Computed values

Task: estimate the PBEsol result for InAl2Ga2Sb5 (space group P1).
Answer: calculated energy band gap 0.40 eV

Task: estimate the HSE06 result for RuAgCu<sub>2</sub> (space group No. 10).
Answer: calculated energy band gap 0.00 eV

Q: What does GFN1-xTB (tight binding) give for Ge<sub>7</sub>SiC<sub>8</sub> (space group No. 160) (1.5 GPa)?
A: The calculated energy band gap is 0.00 eV.

Task: estimate the TPSSh result for GaAl2As3 (space group P3m1) (+3.6% biaxial strain in the (0001) plane, other dimensions held).
Answer: calculated energy band gap 1.29 eV

Q: What does r²SCAN0 give for GaIn5As3Sb3 (space group Pmm2) (+3.6% uniaxial strain along [100], other dimensions held)?
A: The calculated energy band gap is 0.89 eV.

Task: estimate the optB88-vdW result for Ca2PdAu3Cd2 (space group P3m1) (on the lattice of Ca2PdAu3In2).
Answer: calculated energy band gap 0.00 eV

Task: estimate the mTASK result for ScZn<sub>3</sub>AlO<sub>6</sub> (space group No. 160) (4.5 GPa).
Answer: calculated energy band gap 3.70 eV

Q: What does PBEsol+DMFT give for ZrRu<sub>2</sub>N (space group No. 129)?
A: The calculated energy band gap is 0.00 eV.

Q: What does MS-PBEl give for Li<sub>7</sub>Cu (space group No. 65)?
A: The calculated energy band gap is 0.00 eV.

Q: What does SCAN+rVV10 give for ZrSe<sub>2</sub>O<sub>6</sub> (space group No. 164)?
A: The calculated energy band gap is 4.37 eV.

Q: What does r²SCAN0 give for Bi<sub>6</sub>O<sub>8</sub>S (space group No. 148) (10 GPa)?
A: The calculated energy band gap is 3.47 eV.

Q: What does HSE06 give for AgInTe2 (space group I-42d) (at 4 GPa)?
A: The calculated energy band gap is 1.18 eV.
In experiments on AgInTe2 (I-42d) at ambient pressure, the band gap is 1.0 eV.

Q: What does PBEsol give for YGaBr<sub>6</sub> (space group No. 225)?
A: The calculated energy band gap is 0.87 eV.

Task: estimate the optB88-vdW result for La2CoGa8 (space group P4/mmm) (+2% uniaxial strain along [100]).
Answer: calculated energy band gap 0.00 eV

Q: What does SCAN0 give for BaBiTe<sub>2</sub>F (space group No. 12)?
A: The calculated energy band gap is 1.76 eV.

Q: What does vdW-DF2 give for HfRu<sub>6</sub>Sn (space group No. 123)?
A: The calculated energy band gap is 0.00 eV.

Task: estimate the DD-PBE0 result for Si3CSe8 (space group C2).
Answer: calculated energy band gap 2.70 eV

Task: estimate the N12 result for CaIn5O8 (space group F-43m).
Answer: calculated energy band gap 0.00 eV

Task: estimate the PBEsol+DMFT result for LaNiGa<sub>3</sub> (space group No. 107) (uniaxial ε_[001] = +1.5%, ε<sub>⊥</sub> = 0).
Answer: calculated energy band gap 0.00 eV

Task: estimate the HSE06 result for Hf<sub>4</sub>Ru<sub>5</sub>Zn (space group No. 123).
Answer: calculated energy band gap 0.00 eV

Task: estimate the LDA result for pyrite-type PbO2 (space group Pa-3).
Answer: calculated energy band gap 0.00 eV
Experimentally, PbO2 (β, P42/mnm) has an optical gap of 1.7 eV.

Task: estimate the HSE06 result for LaScRh2Te2 (space group P-4m2).
Answer: calculated energy band gap 0.91 eV

Q: What does HSE06 give for RbKNaP (space group No. 186)?
A: The calculated energy band gap is 0.91 eV.

Q: What does HISS give for CdHg<sub>4</sub>Se<sub>3</sub>Te<sub>2</sub> (space group No. 8)?
A: The calculated energy band gap is 0.39 eV.

Q: What does r²SCANh give for BeAg2SnTe3S (space group P1)?
A: The calculated energy band gap is 1.32 eV.

Q: What does PBEsol+DMFT give for Ag<sub>3</sub>Mn<sub>3</sub>VS<sub>8</sub> (space group No. 166)?
A: The calculated energy band gap is 0.00 eV.

Task: estimate the HSE06 result for MgTe (space group No. 136) (ε_[100] = +0.5%, uniaxial) (remark: doubtful: the k-points may have missed a band edge, or a crossing of bands).
Answer: calculated energy band gap 3.28 eV
Experiment gives unstrained MgTe (phase not stated) a band gap of 3.49 eV.

Task: estimate the HSEsol result for infinite-layer PrNiO<sub>2</sub>.
Answer: calculated energy band gap 0.00 eV

Task: estimate the TASK result for Ru<sub>2</sub>As<sub>3</sub>P (space group No. 6).
Answer: calculated energy band gap 0.48 eV

Q: What does RS-DDH give for CH<sub>8</sub>N<sub>4</sub>O<sub>4</sub>Te (space group No. 2) (biaxially strained by -2% in the (100) plane)?
A: The calculated energy band gap is 6.17 eV.

Q: What does HSE06 give for Sn<sub>3</sub>GePb<sub>10</sub> (space group No. 160)?
A: The calculated energy band gap is 0.00 eV.

Q: What does GW (G0W0@r²SCAN) give for MgCdSeTe (space group No. 160) (+2% (10-10) biaxial strain, out-of-plane dimension fixed)?
A: The calculated energy band gap is 1.98 eV.